Computed values

| compound | space group | system | method | remark | electron band mass [mₑ] |
|---|---|---|---|---|---|
| OsRb2O2F4 | C2/m, No. 12 | - | mTASK | doubtful | 8.24 |
| ZnCu2Br4 | P-42m, No. 111 | - | BLYP+U | - | 0.28 |
| CdMgTeSe | Cc, No. 9 | - | PBEsol+D3(BJ) | - | 0.13 |
| ZrSe2I2 | C2/m, No. 12 | - | r2SCAN+SOC | doubtful | 1.16 |
| Cs2NH5 | Cm, No. 8 | - | BLYP+D3(BJ) | doubtful: it relaxed to a cell whose proportions differ from the given one's by over 8% | 0.86 |
| BeCdGe2As4 | I-4 | - | HSE06 | - | 0.21 |
| Mo2SeTe3 | P2/m | sheet, 1 layer | HSE06 | - | 0.54 |
| Te2Se | P63mc | sheet, 2 layers | r2SCAN+D4 | - | 0.10 |
| Al3ScSe4Te2 | C2, No. 5 | - | rVV10 | - | 0.35 |
| ZrGeSeTe3 | Cmc21 | sheet, 1 layer | r2SCAN+D3(BJ)-ATM | - | 0.51 |
| Li3Na2SbO5 | Cm, No. 8 | - | r²SCAN | - | 0.47 |
| double perovskite PtNiLa2O6 | - | - | r²SCAN | doubtful | 1.43 |